{"compound": "ordered Hf0.5Zr0.5O2", "space_group": "#7", "system": "Al-La pair (AlHf–LaZr), polar orthorhombic phase, Hf and Zr in alternate (001) planes, charge -2, atom: Zr with 7 O at 1.99 to 2.32 Å, 3.8 Å from the defect", "method": "HSE06 ΔSCF on r²SCAN geometries", "remark": "such values missed their lab check, which had only other elements", "Zr 3d XPS chemical shift relative to the defect-free host [eV]": -0.58}
{"compound": "alpha-Al2O3", "space_group": "#167", "system": "Zn-Zr pair (ZnAl–ZrAl), charge 0, atom: Zr with 6 O at 2.03 to 2.07 Å, part of the defect", "method": "HSE06 ΔSCF on r²SCAN geometries", "remark": "such values missed their lab check, which had only other elements", "Zr 3d XPS chemical shift vs. Zr on the Al site (q = +1) [eV]": -0.72}
{"compound": "o-phase Hf0.5Zr0.5O2 MIM stack (TiN(111) electrodes, O excess of 5.6 atoms nm⁻²)", "system": "Zr atom (bonded to 6 O at 2.06 to 2.34 Å and 1 H at 2.27 Å; bonded to the added H; 2.8 Å into the orthorhombic Hf0.5Zr0.5O2 from the electrode's outer plane that the polarization points away from) at H on O's site (1.2 Å outside the electrode's outer plane that the polarization points away from) in a stack", "method": "PBEsol ΔSCF on r²SCAN geometries", "remark": "atoms' shifts narrowly missed their lab check; one small model of the interface; the oxide has a head-to-head domain wall; without the defect, a final state screened by an electron from the metal, up to 1 eV under the poorly screened one; a final state screened by an electron from the metal, up to 1 eV under the poorly screened one", "ΔBE (Zr 3d, same atom, with defect minus without) [eV]": -0.38, "initial-state Zr 3d binding energy shift relative to the same atom in the defect-free structure [eV]": -0.11, "core-hole screening contribution to the Zr 3d shift with respect to the same atom in the absence of the defect [eV]": -0.27}
{"compound": "amorphous ZrO2 on amorphous Al2O3", "system": "Zr atom (bonded to 6 O at 2.02 to 2.24 Å; 2.1 Å from the defect's centre; 0.8 Å into the amorphous ZrO2 from the interface) at an O vacancy (charge +2; 1.9 Å into the amorphous ZrO2 from the interface) in a stack", "method": "r²SCAN ΔSCF on HSE06 geometries", "remark": "atoms' shifts narrowly missed their lab check; one small model of the interface; includes a wider rearrangement of the stack; atoms move off their sites; the defect has rebonded away from its first site", "E_B − ⟨E_B⟩ for Zr 3d (average taken inside the amorphous ZrO2 without the defect) [eV]": 0.67}
{"compound": "monoclinic ZrO2", "space_group": "#14", "system": "Cr substituting for Zr (CrZr), charge +2, atom: Zr with 7 O at 1.98 to 2.86 Å, 4.2 Å from the defect", "method": "PBEsol ΔSCF on r²SCAN geometries", "remark": "such values missed their lab check, which had only other elements; metastable, as the same atoms form a lower defect; the ground state's spin is unsure", "Zr 3d XPS chemical shift relative to the defect-free host [eV]": 0.27}
{"compound": "a-ZrO2/a-SiO2 stack", "system": "Zr atom (bonded to 7 O at 1.98 to 2.39 Å; 2.9 Å from the defect's centre; 0.9 Å into the amorphous ZrO2 from the interface) at an O vacancy (charge +1; spin moment 1 μB; 2.8 Å into the amorphous ZrO2 from the interface) in a stack", "method": "PBEsol ΔSCF on HSE06 geometries", "remark": "atoms' shifts narrowly missed their lab check; one small model of the interface; the mean of any spin-split line; includes a wider rearrangement of the stack; atoms move off their sites", "ΔBE (Zr 3d, same atom, with defect minus without) [eV]": -0.62}
{"compound": "orthorhombic Hf0.5Zr0.5O2(100) slab supported on non-crystalline SiO2", "system": "Zr atom (bonded to 6 O at 2.10 to 2.30 Å and 1 Cl at 2.42 Å; bonded to the added Cl; 1.7 Å into the orthorhombic Hf0.5Zr0.5O2 from the interface) at an O vacancy with added Cl (charge 0; spin moment 1 μB; 0.6 Å into the orthorhombic Hf0.5Zr0.5O2 from the interface) in a stack", "method": "r²SCAN ΔSCF on HSE06 geometries", "remark": "atoms' shifts narrowly missed their lab check; one small model of the interface; the alloy is an ordered stand-in; the mean of any spin-split line", "ΔBE (Zr 3d, same atom, with defect minus without) [eV]": -1.43}
{"compound": "TiN(001)/a-ZrO2/TiN(001) stack with 5.2 extra O atoms per nm²", "system": "Zr atom (bonded to 5 O at 2.06 to 2.33 Å and 2 N at 2.09 to 2.73 Å; bonded to the added N; 2.7 Å into the amorphous ZrO2 from the electrode's outer plane) at N on O's site (2.0 Å into the amorphous ZrO2 from the electrode's outer plane) in a stack", "method": "PBEsol ΔSCF on r²SCAN geometries", "remark": "atoms' shifts narrowly missed their lab check; one small model of the interface; the shift's zero is unsure by a few tenths of an eV", "ΔE_B(Zr 3d) relative to the mean E_B 3 to 5.5 Å from the metal in amorphous ZrO2 without the defect [eV]": -0.25, "initial-state contribution to the Zr 3d core-level shift relative to the average line 3 to 5.5 Å from the metal in defect-free amorphous ZrO2 [eV]": -0.12, "core-hole screening contribution to the Zr 3d binding energy shift, referenced to the average over sites 3–5.5 Å from the metal in defect-free a-ZrO2 [eV]": -0.13}